DFT results

When Ca on Al's site in CaAl2O4 in P21/m (site 2e at 0.35 0.25 0.87) is calculated with r2SCAN with HSE06 band edges (remark: further charges may be stable), the number of unpaired electrons in the 0 charge state is 1 and the number of unpaired electrons in the -1 charge state is 0.00.
We ran r2SCAN with HSE06 band edges on a substitutional fluorine impurity at the oxygen site (F_O) in triclinic Cs3LiO16Ti7 in P1 (Wyckoff position 1a (0.15, 0.44, 0.23)) (remark: further charges may be stable; Its formation energy is below zero at every Fermi level, so either the crystal takes up this defect in bulk, or a competing phase that would limit it isn't listed) and found that its number of unpaired electrons in the +1 charge state is 0.00 and its number of unpaired electrons in the 0 charge state is 1.
We ran r2SCAN with HSE06 band edges on a substitutional magnesium impurity at the gallium site (Mg_Ga) in monoclinic monocalcium gallate (Wyckoff position 4e at (0.24, 0.06, 0.37)) and found that its number of unpaired electrons in the +2 charge state is 1, its number of unpaired electrons in the +1 charge state is 0.00, its number of unpaired electrons in the 0 charge state is 1 and its number of unpaired electrons in the -1 charge state is 0.00.
We ran r2SCAN with HSE06 band edges on a substitutional manganese impurity at the aluminum site (Mn_Al) in ABW-type AlO4RbSi and found that its number of unpaired electrons in the +2 charge state is 2, its number of unpaired electrons in the +1 charge state is 3, its number of unpaired electrons in the 0 charge state is 4 and its number of unpaired electrons in the -1 charge state is 5.
When Ba vacancy in BaSe2 in C2/c is calculated with r2SCAN+rVV10 with HSE06 band edges (remark: further charges may be stable), the number of unpaired electrons in the +2 charge state is 0.00, the number of unpaired electrons in the +1 charge state is 1, the number of unpaired electrons in the 0 charge state is 2, the number of unpaired electrons in the -1 charge state is 1 and the number of unpaired electrons in the -2 charge state is 0.00.
We ran r2SCAN+rVV10 with HSE06 band edges on a substitutional iron impurity at the magnesium site (Fe_Mg) in orthorhombic As2MgSr2 in Cmc2_1 and found that its number of unpaired electrons in the +1 charge state is 5, its number of unpaired electrons in the 0 charge state is 4 and its number of unpaired electrons in the -1 charge state is 3.
We ran r2SCAN with HSE06 band edges on a missing tantalum atom (v_Ta) in rhombohedral Ba3NaO6Ta in R-3c (remark: further charges may be stable) and found that its number of unpaired electrons in the -5 charge state is 0.00.
When a substitutional nitrogen impurity at the arsenic site (N_As) in monoclinic AsRh2SbTi2 in Pm (Wyckoff position 1a (0.25, 0, 0.24)) is calculated with r2SCAN with HSE06 band edges, the number of unpaired electrons in the 0 charge state is 0.00, the number of unpaired electrons in the -1 charge state is 1, the number of unpaired electrons in the -3 charge state is 1 and the number of unpaired electrons in the -4 charge state is 0.00.